compound	symmetry	system	functional	defect formation enthalpy ΔHf [eV]
cubic BaO3Sn	-	V_Sn^{×}, Sn-rich conditions	r2SCAN	10.47
ordered In0.25Ga0.75Se	P6_3mc, No. 186	V_Se^{×}, Se-rich conditions	r2SCAN+rVV10	1.79
CuGa4Pd3	R3, No. 146	V_Pd^{×}, Pd-rich conditions	r2SCAN	1.67
ZnBeO2	Pna21	neutral O vacancy, O-rich	r2SCAN	5.29
Ca4Ir6O19	I23, No. 197	V_O^{×}, O-rich conditions	r2SCAN	1.24
Re3Sc2Ti	R-3m, No. 166	V_Ti^{×}, Ti-rich conditions	r2SCAN	2.87
Al2Bi2Cd3Te3	R3m, No. 160	V_Te^{×}, Te-rich conditions	r2SCAN+rVV10	2.55
Ba2HfO6Ti	Fm-3m, No. 225	V_Hf^{×}, Hf-rich conditions	r2SCAN	14.53
Ge2Te3	P-31m, No. 162	V_Te^{×}, Te-rich conditions	r2SCAN+rVV10	0.92
Cu2S4SiZn	Pmn2_1, No. 31	V_S^{×}, S-rich conditions	HSE06	3.01
Al3Rh4Zn	Pmmm, No. 47	V_Zn^{×}, Zn-rich conditions	r2SCAN	2.37
Sc2AgGe2	P4/mbm	neutral Sc vacancy, Sc-rich	r2SCAN	3.12
inverse spinel Fe2NiO4	P4_122, No. 91	V_Ni^{×}, Ni-rich conditions	r2SCAN+U	4.40
FeCo4Ga	C2/m	neutral Co vacancy, Co-rich	r2SCAN	1.37
ordered Ga0.5Al0.5Sb	R3m, No. 160	V_Ga^{×}, Ga-rich conditions	PBEsol	2.09
monoclinic Li2ZrO3	C2/c	neutral O vacancy, O-rich	r2SCAN	7.13
χ-phase Re24Ti5	-	V_Ti^{×}, Ti-rich conditions	r2SCAN	3.74
In2Ti2O7	C2/m	neutral O vacancy, O-rich	r2SCAN	4.73
H2MnO7P2	C2/c, No. 15	V_Mn^{×}, Mn-rich conditions	r2SCAN+U	6.69
wolframite-type MgMoO4	-	V_O^{×}, O-rich conditions	r2SCAN+U	4.26
orthorhombic La4Ni3O10	Cmce, No. 64	V_O^{×}, O-rich conditions	r2SCAN	2.60
SrLu2O4	Pnma	neutral O vacancy, O-rich	r2SCAN	7.07
Sc2Pd5Ge3	Cmc21	neutral Sc vacancy, Sc-rich	r2SCAN	3.02
N4Tb3Th	Cmmm, No. 65	V_N^{×}, N-rich conditions	r2SCAN	4.20